Computed values

A B_C center in a sheet of C (1 in 32) was studied in PBE+D3(BJ), where its work function equals 5.04 eV. A C_N center in AlN (aluminum nitride) (under +0.75% of biaxial strain in the (0001) plane, 1 in 18) was studied in rSCAN (remark: doubtful: it includes the strain energy of another functional's geometry), where its substitutional energy equals 5.00 eV. A neutral Ta vacancy in TaWMo in I4mm (27-atom cell, from the pure elements) was studied in DFT-LDA (remark: doubtful: it includes the strain energy of another functional's geometry), where its defect formation enthalpy ΔHf equals 5.38 eV. Within DFT (PBE), a (11-20)-oriented rhombohedral Cd3Hg2S4Se surface in R3m (6.4 Å film) is found to have a mean NN distance of 2.525 Å, a slab thickness between the outermost nuclei of 4.763 Å and a shortest interatomic distance of 2.478 Å. A sheet of SiS2 in P42/nmc (1 layer) was studied in r2SCAN+D3(BJ), where its conduction-band effective mass equals 0.28 m₀. A sheet of WSTe in R3m (1 layer) was studied in BLYP, where its computed smallest valence-to-conduction band gap at the same k-point equals 1.647 eV. Within r2SCAN+D3(BJ), a Bi_Se center in gray Se (3.7% Bi) is found to have a lattice parameter a of 4.311 Å, a c-axis length of 5.089 Å, a mean dopant-site bond length (CN = 2) of 2.740 Å and a lattice volume change on a per-atom basis of 0.567 %. Within DFT (PBE), a (110)-oriented thortveitite-type Sc2Si2O7 surface (5.1 Å film) is found to have an ionisation energy of 6.92 eV. trigonal Ga6Al12P3Si2As13 in P31m (close pair) was studied in DFT-LDA, where its defect pairing energy (negative when pairing is favourable) equals -0.267 eV. a (010)-oriented orthorhombic TaNb2CN2 surface in Imm2 (4.4 Å film) was studied in DFT (PBEsol), where its surface formation energy equals 1.50 J/m2. A Pb_Ga center (site 1 of 3) in orthorhombic Ti-Ga-Al compound Ti4Ga3Al in Pmmm (1 in 12) was studied in DFT (PBEsol) (remark: doubtful), where its substitutional energy equals 1.53 eV. A film with its surfaces parallel to the (311) planes of Pd (about 10 Å thick, with Fe for the outermost Pd) was studied in DFT (PBE), where its average DOS within approximately ±0.2 eV of the Fermi level equals 1.083 states/eV per atom, its spin polarization near EF equals -47.42 % and its maximum atom-resolved spin moment equals 3.230 μB.